Task: estimate the r²SCAN+rVV10 result for CdTl2RbBr5 (space group I4/mcm, tetragonal).
Answer: avg. Bader vol. (Rb) 28.3 Å³, avg. Bader vol. (Tl) 29.8 Å³, avg. Bader vol. (Cd) 20.0 Å³ and avg. Bader vol. (Br) 36.9 Å³

Task: estimate the r²SCAN result for Bi2Ba2Si4O13 (space group C2/c, monoclinic).
Answer: avg. Bader vol. (Ba) 24.6 Å³, avg. Bader vol. (Bi) 18.4 Å³, avg. Bader vol. (Si) 2.8 Å³ and avg. Bader vol. (O) 15.8 Å³

Q: What does r²SCAN+U give for Ni2Te3O8 (space group C2/c, monoclinic)?
A: The avg. Bader vol. (Ni) is 9.2 Å³, the avg. Bader vol. (Te) is 19.3 Å³ and the avg. Bader vol. (O) is 13.6 Å³.

Task: estimate the r²SCAN+rVV10 result for Ba2As2Se5 (space group P21, monoclinic).
Answer: avg. Bader vol. (Ba) 27.2 Å³, avg. Bader vol. (As) 20.0 Å³ and avg. Bader vol. (Se) 33.6 Å³

Q: What does r²SCAN give for Rh4Hf3As4 (space group Pm, monoclinic)?
A: The avg. Bader vol. (Hf) is 13.5 Å³, the avg. Bader vol. (Rh) is 18.1 Å³ and the avg. Bader vol. (As) is 19.1 Å³.

Q: What does r²SCAN give for Pd15ZrY4 (space group P4/mmm, tetragonal)?
A: The avg. Bader vol. (Y) is 13.2 Å³, the avg. Bader vol. (Zr) is 12.6 Å³ and the avg. Bader vol. (Pd) is 18.2 Å³.

Q: What does r²SCAN give for AuCo2Zr2 (space group P4/mbm, tetragonal)?
A: The avg. Bader vol. (Zr) is 13.6 Å³, the avg. Bader vol. (Co) is 15.7 Å³ and the avg. Bader vol. (Au) is 23.6 Å³.

Q: What does r²SCAN+U give for NiZnGeO4 (space group Cmcm, orthorhombic)?
A: The avg. Bader vol. (Zn) is 10.1 Å³, the avg. Bader vol. (Ni) is 8.9 Å³, the avg. Bader vol. (Ge) is 7.7 Å³ and the avg. Bader vol. (O) is 12.2 Å³.

Task: estimate the r²SCAN result for CdNO4H (space group P21/c, monoclinic).
Answer: avg. Bader vol. (Cd) 15.4 Å³, avg. Bader vol. (N) 5.4 Å³, avg. Bader vol. (H) 1.9 Å³ and avg. Bader vol. (O) 13.9 Å³

Q: What does r²SCAN+U give for CrCs2F6 (space group Fm-3m, cubic)?
A: The avg. Bader vol. (Cs) is 34.9 Å³, the avg. Bader vol. (Cr) is 6.3 Å³ and the avg. Bader vol. (F) is 15.7 Å³.

Task: estimate the r²SCAN result for Al3Y3Ge2 (space group Cmcm, orthorhombic).
Answer: avg. Bader vol. (Y) 17.4 Å³, avg. Bader vol. (Al) 18.4 Å³ and avg. Bader vol. (Ge) 32.2 Å³

Q: What does r²SCAN give for GaAg2Ca4 (space group R-3m, rhombohedral)?
A: The avg. Bader vol. (Ca) is 17.0 Å³, the avg. Bader vol. (Ag) is 46.4 Å³ and the avg. Bader vol. (Ga) is 35.5 Å³.

Task: estimate the r²SCAN result for orthorhombic perovskite NbSrO3.
Answer: avg. Bader vol. (Sr) 16.3 Å³, avg. Bader vol. (Nb) 9.8 Å³ and avg. Bader vol. (O) 13.1 Å³

Q: What does r²SCAN+U give for K2NiF4-type CoLaSrO4 (space group I4mm, tetragonal)?
A: The avg. Bader vol. (Sr) is 15.5 Å³, the avg. Bader vol. (La) is 17.7 Å³, the avg. Bader vol. (Co) is 7.1 Å³ and the avg. Bader vol. (O) is 12.2 Å³.

Q: What does r²SCAN+rVV10 give for C8H5F3OS (space group P21/c)?
A: The avg. Bader vol. (C) is 9.7 Å³, the avg. Bader vol. (H) is 6.2 Å³, the avg. Bader vol. (O) is 18.6 Å³, the avg. Bader vol. (S) is 25.5 Å³ and the avg. Bader vol. (F) is 15.0 Å³.

Q: What does r²SCAN+rVV10 give for SnBi4S7 (space group Cm, monoclinic)?
A: The avg. Bader vol. (Bi) is 22.3 Å³, the avg. Bader vol. (Sn) is 21.0 Å³ and the avg. Bader vol. (S) is 27.5 Å³.

Task: estimate the r²SCAN result for Zn4Ag2Pt2Ba3 (space group P-3m1, trigonal).
Answer: avg. Bader vol. (Ba) 27.7 Å³, avg. Bader vol. (Pt) 32.6 Å³, avg. Bader vol. (Ag) 28.7 Å³ and avg. Bader vol. (Zn) 20.4 Å³

Q: What does r²SCAN+rVV10 give for NaCaBr3 (space group R-3)?
A: The avg. Bader vol. (Na) is 9.8 Å³, the avg. Bader vol. (Ca) is 13.7 Å³ and the avg. Bader vol. (Br) is 42.4 Å³.

Q: What does r²SCAN give for Hf3O3N2 (space group Cmcm, orthorhombic)?
A: The avg. Bader vol. (Hf) is 10.7 Å³, the avg. Bader vol. (O) is 15.9 Å³ and the avg. Bader vol. (N) is 15.8 Å³.

Q: What does r²SCAN give for La3BiO7 (space group Cmcm)?
A: The avg. Bader vol. (La) is 18.8 Å³, the avg. Bader vol. (Bi) is 13.0 Å³ and the avg. Bader vol. (O) is 15.2 Å³.

Task: estimate the r²SCAN result for Al2ZnAg4La (space group R-3m, rhombohedral).
Answer: avg. Bader vol. (La) 23.9 Å³, avg. Bader vol. (Ag) 23.1 Å³, avg. Bader vol. (Zn) 12.9 Å³ and avg. Bader vol. (Al) 13.8 Å³

Q: What does r²SCAN give for Cu2Mg5Y (space group Immm, orthorhombic)?
A: The avg. Bader vol. (Y) is 19.5 Å³, the avg. Bader vol. (Mg) is 10.9 Å³ and the avg. Bader vol. (Cu) is 44.4 Å³.

Task: estimate the r²SCAN result for GaNi16La2 (space group R3m, rhombohedral).
Answer: avg. Bader vol. (La) 18.9 Å³, avg. Bader vol. (Ni) 12.2 Å³ and avg. Bader vol. (Ga) 11.9 Å³

Task: estimate the r²SCAN result for CoRh4Ga5 (space group P4/mmm).
Answer: avg. Bader vol. (Co) 12.2 Å³, avg. Bader vol. (Rh) 16.2 Å³ and avg. Bader vol. (Ga) 11.0 Å³

Task: estimate the r²SCAN+U result for Mn3Fr4F10 (space group I4/mmm, tetragonal).
Answer: avg. Bader vol. (Fr) 34.7 Å³, avg. Bader vol. (Mn) 10.3 Å³ and avg. Bader vol. (F) 14.4 Å³

Q: What does r²SCAN+rVV10 give for InBiTe3 (space group P21/m, monoclinic)?
A: The avg. Bader vol. (Bi) is 29.1 Å³, the avg. Bader vol. (In) is 24.0 Å³ and the avg. Bader vol. (Te) is 46.7 Å³.

Q: What does r²SCAN+rVV10 give for RhBa6Te2I3 (space group C2/m, monoclinic)?
A: The avg. Bader vol. (Ba) is 30.9 Å³, the avg. Bader vol. (Rh) is 44.9 Å³, the avg. Bader vol. (Te) is 54.3 Å³ and the avg. Bader vol. (I) is 53.7 Å³.

Q: What does r²SCAN+rVV10 give for InK2Rb3Br6 (space group C2/m, monoclinic)?
A: The avg. Bader vol. (Rb) is 29.3 Å³, the avg. Bader vol. (K) is 22.3 Å³, the avg. Bader vol. (In) is 32.9 Å³ and the avg. Bader vol. (Br) is 47.1 Å³.

Q: What does r²SCAN give for Ta3AlN4 (space group Pm-3m, cubic)?
A: The avg. Bader vol. (Al) is 4.1 Å³, the avg. Bader vol. (Ta) is 10.8 Å³ and the avg. Bader vol. (N) is 11.5 Å³.

Task: estimate the r²SCAN result for LiDyO2 (space group Pnma).
Answer: avg. Bader vol. (Li) 3.1 Å³, avg. Bader vol. (Dy) 13.6 Å³ and avg. Bader vol. (O) 16.3 Å³

Q: What does r²SCAN give for MnLaBaS4 (space group Cmcm, orthorhombic)?
A: The avg. Bader vol. (Ba) is 25.0 Å³, the avg. Bader vol. (La) is 22.4 Å³, the avg. Bader vol. (Mn) is 9.5 Å³ and the avg. Bader vol. (S) is 27.3 Å³.

Task: estimate the r²SCAN+rVV10 result for Nb4CoTe4 (space group Pbam, orthorhombic).
Answer: avg. Bader vol. (Co) 13.8 Å³, avg. Bader vol. (Nb) 15.4 Å³ and avg. Bader vol. (Te) 39.6 Å³